First-principles data

crystal, symmetry, system, theory, remark, result
reactant complex of the gas-phase ligand exchange MoO2Cl2 + Al(N(CH3)2)3 → MoO2(N(CH3)2)Cl + Al(N(CH3)2)2Cl, -, spin singlet, ωB97X-D3(BJ), -, r(Al–Cl) for the bond made in the reaction 4.60 Å; MBO of the Al–Cl bond that forms in the reaction 0.00
NiPdTe, No. 62, "relaxed using the r2SCAN functional, b the shortest axis and a the longest", LAK, -, average carrier speed at the Fermi level 4.49 ×10⁵ m/s
copper, No. 225, "B-B pair (interstitial B), 108-atom host supercell", DFT-r2SCAN, -, B–B distance in the lowest-energy configuration found 1.75 Å
indium gallium zinc oxide, No. 10, "diffusion of interstitial cobalt, with its cations ordered, path: the lowest for long-range travel along one line, charge +2", DFT-r2SCAN, a rival form or path lies close; the supercell may bias an open shell's anisotropy; not checked against measurements, migration barrier at a hydrostatic volumetric strain of -1.5% 0.251 eV; migration barrier at a hydrostatic volumetric strain of +1.5% 0.285 eV; migration energy at -2% biaxial strain in the (001) plane 0.425 eV; migration energy at +2% biaxial strain in the (001) plane 0.130 eV; hopping barrier at ε = -1% under uniaxial stress σ ∥ [100] 0.320 eV; hopping barrier at ε = +1% under uniaxial stress σ ∥ [100] 0.222 eV